DFT results

PET-OMat-S (machine-learned potential) gives Co2FeSi [Fm-3m] a bulk modulus B of 185 GPa.

PET-OMat-S (machine-learned potential) predicts that trigonal NaGeBiTe$_3$ [P3m1, trigonal] has a bulk modulus B of 31 GPa.

DFT (PBEsol) gives triclinic HgCs [P$\bar{1}$, triclinic] a bulk modulus B of 7 GPa.

MACE-MPA-0 (machine-learned potential) gives rhombohedral ordered Mg$_{0.2}$Hg$_{0.8}$S$_{0.6}$Se$_{0.4}$ [R3m, rhombohedral] a bulk modulus B of 45 GPa.

PET-OMat-S (machine-learned potential) gives orthorhombic CuVTi [Cmmm, orthorhombic] (on the lattice of HfTiCu) a bulk modulus B of 53 GPa.

HSE06 hybrid DFT gives VRe [Imma] a bulk modulus B of 317 GPa.

DFT (PBEsol) gives trigonal Y$_2$S$_2$Te [P$\bar{3}$m1, trigonal] a bulk modulus B of 66 GPa.

DFT (PBEsol) predicts that Hf4C3Se [Cmmm] has a bulk modulus B of 213 GPa.